According to HSE06, monoclinic BrGa in #12 has a calculated least direct gap of 1.46 eV and a calculated band gap with spin-orbit coupling of 1.16 eV.
At the HSE06 level, trigonal CaCl$_{6}$MgSn in #163 shows a calculated least direct gap of 4.45 eV, a calculated band gap with spin-orbit coupling of 4.23 eV and a calculated least direct gap with spin-orbit coupling of 4.26 eV.
According to HSE06, monoclinic Cl$_{6}$MnNaPb in #5 has a calculated least direct gap of 1.48 eV and a calculated band gap with spin-orbit coupling of 1.33 eV.
At the HSE06 level, orthorhombic BeCr$_{2}$O$_{4}$ in #62 shows a calculated least direct gap of 4.64 eV.
At the r²SCAN+rVV10 level, trigonal Cl$_{6}$HgNaNp in #149 shows a calculated least direct gap of 0.58 eV and a calculated band gap with spin-orbit coupling of 0.17 eV.
According to HSE06, monoclinic Br$_{3}$Gd$_{5}$O$_{10}$Te$_{2}$ in #12 has a calculated least direct gap of 4.61 eV and a calculated band gap with spin-orbit coupling of 4.53 eV.
At the HSE06 level, PtF4 in Fdd2 shows a calculated least direct gap of 3.45 eV, a calculated band gap with spin-orbit coupling of 3.34 eV and a calculated least direct gap with spin-orbit coupling of 3.34 eV.
At the HSE06 level, trigonal CaCl$_{6}$NaRh in #163 shows a calculated least direct gap of 3.51 eV and a calculated band gap with spin-orbit coupling of 3.49 eV.
According to HSE06, SrTaSbO6 in P-31c has a calculated least direct gap of 4.96 eV, a calculated band gap with spin-orbit coupling of 4.85 eV and a calculated least direct gap with spin-orbit coupling of 4.92 eV.
According to HSE06, AuNpI6 in C2/m has a calculated least direct gap of 1.44 eV.
At the HSE06 level, monoclinic K$_{2}$O$_{6}$Sc$_{2}$Sn in #12 shows a calculated least direct gap of 5.52 eV, a calculated band gap with spin-orbit coupling of 5.32 eV and a calculated least direct gap with spin-orbit coupling of 5.50 eV.
According to r²SCAN+rVV10, orthorhombic C$_{14}$H$_{12}$InN$_{5}$O$_{8}$ in #41 has a calculated least direct gap of 3.08 eV.
According to HSE06, orthorhombic Bi$_{3}$MnO$_{6}$ in #36 has a calculated least direct gap of 1.92 eV and a calculated band gap with spin-orbit coupling of 1.86 eV.
According to HSE06, NaTl2MoF6 in Fm-3m has a calculated least direct gap of 2.97 eV.
At the HSE06 level, triclinic ordered Mg$_{0.5}$Cd$_{0.5}$S in #1 shows a calculated least direct gap of 2.97 eV and a calculated band gap with spin-orbit coupling of 2.97 eV.
At the HSE06 level, Mg4Zn3Sb2O12 in C2/c shows a calculated least direct gap of 3.63 eV, a calculated band gap with spin-orbit coupling of 3.63 eV and a calculated least direct gap with spin-orbit coupling of 3.63 eV.
At the r²SCAN+U level, ThPuO4 in R-3m shows a calculated least direct gap of 2.13 eV and a calculated band gap with spin-orbit coupling of 1.86 eV.
According to r²SCAN+rVV10, HgNpSnBr6 in P312 has a calculated least direct gap of 0.46 eV and a calculated band gap with spin-orbit coupling of 0.34 eV.
At the r²SCAN+rVV10 level, C5H4MnN2O5 in P21 shows a calculated least direct gap of 1.89 eV.
According to HSE06, RbNa(NH2)2 in Pnma has a calculated least direct gap of 3.55 eV and a calculated band gap with spin-orbit coupling of 3.55 eV.
At the HSE06 level, LiMnF4 in I41md shows a calculated least direct gap of 4.01 eV.
According to HSE06, tetragonal ordered Ga$_{0.5}$Al$_{0.5}$Sb in #122 has a calculated least direct gap of 1.57 eV, a calculated band gap with spin-orbit coupling of 1.19 eV and a calculated least direct gap with spin-orbit coupling of 1.35 eV.
At the r2SCAN level, orthorhombic S$_{3}$TlYZn in #63 shows a calculated least direct gap of 2.81 eV and a calculated band gap with spin-orbit coupling of 2.50 eV.
At the HSE06 level, rhombohedral B$_{2}$GaO$_{6}$Sc in #148 shows a calculated least direct gap of 6.68 eV and a calculated band gap with spin-orbit coupling of 6.51 eV.